Simulation summary

LDA run on WSSe in R3m, sheet, 2 layers (remark: doubtful) finished: conduction band minimum below the vacuum level = 3.6 eV
PBEsol run on (0 0 1)-oriented pyrite-type OsSe2 surface, 11.9 Å film finished: conduction band minimum below the vacuum level = 4.7 eV
PBE run on (1 0 0)-oriented ordered Hf0.5Ti0.5O2 surface in P-42_1m, 7.1 Å film finished: conduction band minimum below the vacuum level = 5.0 eV
PBE run on (0 0 1)-oriented TaYO4 surface in P2_1, 5.4 Å film finished: conduction band minimum below the vacuum level = 1.2 eV
LDA run on Sb6SSe4Te4 in Cm, freestanding sheet, 1 layer (remark: doubtful) finished: conduction band minimum below the vacuum level = 4.9 eV
HSE06+D3(BJ)-ATM run on (1 1 0)-oriented tetragonal GaAgS2 surface, 10.2 Å film finished: conduction band minimum below the vacuum level = 4.0 eV
HSE06 run on AgGaTe2 in I-42d, (110) surface, 11.1 Å film finished: conduction band minimum below the vacuum level = 3.7 eV
LDA run on (11-20)-oriented SnSi2Ge3 surface in P3m1, 8.1 Å film, hydrogen-capped finished: conduction band minimum below the vacuum level = 3.5 eV